Computed values

Within r2SCAN+U, CrO6SmTe (space group #163) is found to have a mean spins with what they induce (Cr) of 3 μB.